Computed values

[r2SCAN meta-GGA] CaZnO2 (Pna21), (010) surface, ending in O over CaZn, O, O and CaZnO, from the bulk band edges: IP = 4.9 eV
[HSE06 hybrid DFT] BiCaO3 (P2_1/c, No. 14), (001) surface, terminated by O over O and 2 Bi, from the bulk band edges: IP = 5.2 eV
[HSE06 hybrid DFT] Sr4MoO6 (C2/c), (11-1) surface, ending in Sr2O2 over Sr, from the bulk band edges: IP = 2.4 eV
[HSE06 hybrid DFT] Ti2Sr3O5F4 (I4/mmm, No. 139), (100) surface, terminated by Ti2Sr3O5F4 over Ti2Sr3O5F4, from the bulk band edges: IP = 6.0 eV
[HSE06 hybrid DFT] cristobalite-type germanium dioxide (P4_12_12, No. 92), (100) surface, terminated by GeO over O, from the bulk band edges: IP = 9.9 eV
[r2SCAN meta-GGA] WY2Ba3O9 (P-3m1, No. 164), (01-11) surface, terminated by Y2WO6 over O, from the bulk band edges: IP = 4.9 eV
[HSE06 hybrid DFT] Sr5SeS4 (C2/m), (101) surface, ending in Sr5SeS4 over Sr5SeS4, from the bulk band edges: IP = 5.1 eV
[r2SCAN meta-GGA] Mg2ZnSeS2 (Cmc21), (110) surface, ending in MgZnSeS over Mg2S2, from the bulk band edges: IP = 6.6 eV
[HSE06 hybrid DFT] Ba2InSbO6 (Fm-3m), (100) surface, ending in InSbO4 over O, from the bulk band edges: IP = 6.6 eV
[HSE06 hybrid DFT] CdCuAgGeSe4 (I-4, No. 82), (103) surface, terminated by Se over Ge, from the bulk band edges: IP = 5.7 eV
[r2SCAN+rVV10] AuP10 (P-1, No. 2), (100) surface, terminated by 2 P over 2 P and AuP, from the bulk band edges: IP = 5.0 eV
[HSE06 hybrid DFT] KLi3GeO4 (P-1), (001) surface, ending in O over O and Li, from the bulk band edges: IP = 6.9 eV
[r2SCAN meta-GGA] Ca3Cu2Zn2As4 (P-3m1), (0001) surface, ending in Zn over As, from the bulk band edges: IP = 3.8 eV
[r2SCAN meta-GGA] Sr3B2S6 (C2/c, No. 15), (10-1) surface, terminated by S over Sr, from the bulk band edges: IP = 4.9 eV
[HSE06 hybrid DFT] LuAP perovskite, (001) surface, terminated by 2 O over O, from the bulk band edges: IP = 7.6 eV
[HSE06 hybrid DFT] Bi3SbS6 (P2_1/m, No. 11), (001) surface, terminated by S over Bi, from the bulk band edges: IP = 5.7 eV
[r2SCAN meta-GGA] LaInTeO6 (P312), (11-22) surface, ending in O over O, from the bulk band edges: IP = 7.4 eV
[HSE06 hybrid DFT] GaAl3N4 (Cm), (10-1) surface, ending in GaAlN2 over Al2N2, from the bulk band edges: IP = 6.6 eV
[HSE06 hybrid DFT] cotunnite-type barium bromide chloride, (001) surface, terminated by Cl over Ba, from the bulk band edges: IP = 6.9 eV
[r2SCAN+rVV10] As2Te2S (R-3m, No. 166), (10-14) surface, terminated by As over Te, from the bulk band edges: IP = 5.1 eV
[r2SCAN meta-GGA] Pd(SeO3)2 (P21/c), (001) surface, ending in half a plane of O over half a plane of O and Se, from the bulk band edges: IP = 7.4 eV
[r2SCAN meta-GGA] Sn2Pt2VSc (Pmn2_1, No. 31), (010) surface, terminated by VPtSn over Pt, from the bulk band edges: IP = 4.7 eV
[HSE06 hybrid DFT] Pd4Ti2HfSb4 (I-42m, No. 121), (001) surface, terminated by a half-occupied layer of Pd over HfSb2, from the bulk band edges: IP = 4.8 eV
[HSE06 hybrid DFT] potassium hexahydroxoplumbate(IV) (K2Pb(OH)6) (R-3, No. 148), (11-20) surface, terminated by a half-occupied layer of H over O, a half-occupied layer of H and O, from the bulk band edges: IP = 7.5 eV